{"formula": "O(2×1)/W(110) with threefold-hollow adsorption at θ_O = 0.5", "case": "surface W atom (bonded to O and 10 W, and to C of the adsorbate; 1.1 Å below the adsorbate-free surface's top heavy atom) beside the adsorbed product of the step ZnEt2 → ZnEt* + Et*, at a coverage of 0.88/nm²", "xc": "r2SCAN ΔSCF on r2SCAN+rVV10 geometries", "remark": "its lab check passed, but had no case like this; the product may have lower forms", "binding energy of the W 4f7/2 photoemission line (zero at the Fermi level, calibrated using one measured line) [eV]": 31.59, "W 4f7/2 CLS relative to the substrate component [eV]": 0.20, "initial-state W 4f7/2 chemical shift referenced to the substrate signal [eV]": 0.29, "final-state relaxation term in BE(W 4f7/2) − BE(substrate W 4f7/2) [eV]": -0.09}
{"formula": "W(001)/o-Hf0.5Zr0.5O2/W(001) capacitor", "case": "W atom (bonded to 1 H at 1.85 Å and 10 W at 2.70 to 3.24 Å; bonded to the added H; 3.1 Å into the electrode from the electrode's outer plane that the polarization points towards) at interstitial H (3.0 Å into the electrode from the electrode's outer plane that the polarization points towards) in a stack", "xc": "r2SCAN ΔSCF", "remark": "atoms' shifts narrowly missed their lab check; one small model of the interface", "W 4f7/2 CEBE (zero at EF, scale calibrated to one measured line) [eV]": 31.06, "shift in the tungsten 4f binding energy from its average in the interior of the electrode in the structure without the defect [eV]": 0.09}